Task: estimate the r2SCAN meta-GGA result for the (010) surface of InGaP2 (space group Cm) (10.0 Å film).
Answer: specific surface energy 0.8 J m-2

Q: What does DFT (PBEsol) give for the (110) surface of CsYHgSe3 (space group Cmcm, No. 63) (d_slab = 8.1 Å)?
A: The specific surface energy is 0.3 J m-2.

Q: What does SevenNet-0 (machine-learned potential) give for the (11-20) surface of Zr3Ta2AlC2 (space group P3m1, No. 156) (d_slab = 4.7 Å)?
A: The specific surface energy is 2.0 J m-2.

Q: What does PET-OMat-S (machine-learned potential) give for the (001) surface of RuRh5Al6 (space group Immm, No. 71) (d_slab = 12.6 Å)?
A: The specific surface energy is 1.9 J m-2.

Task: estimate the MS-PBEl result for the (101) surface of Ba4AsP (space group P4/mmm) (17.6 Å film) (remark: doubtful: it includes the strain energy of another functional's geometry).
Answer: specific surface energy 0.3 J m-2

Task: estimate the BEEF-vdW result for the (100) surface of ReGa3 (space group P4_2/mnm, No. 136) (d_slab = 6.5 Å) (remark: doubtful: it includes the strain energy of another functional's geometry).
Answer: specific surface energy 1.5 J m-2

Q: What does DFT (PBEsol) give for the (110) surface of ScPdIn2 (space group C2/m, No. 12) (d_slab = 6.7 Å)?
A: The specific surface energy is 1.2 J m-2.

Task: estimate the DFT (PBEsol) result for the (11-20) surface of Mg4ZnSe5 (space group R3m, No. 160) (d_slab = 4.1 Å).
Answer: specific surface energy 0.4 J m-2